Q: What does r2SCAN+rVV10 give for Ga(iPr)3 adsorbed on bare Cu(111) (adsorbed without dissociation, 0.67/nm²) (remark: at best metastable, as a reacted form is lower in r2SCAN+rVV10)?
A: The shortest Ga_ads–Cu_surf bond distance is 2.69 Å, the maximum adsorption-induced Ga–C bond length change is 0.087 Å, the maximum adsorption-induced C–H bond length change is 0.030 Å and the largest change in C–C bond distance upon adsorption is -0.016 Å.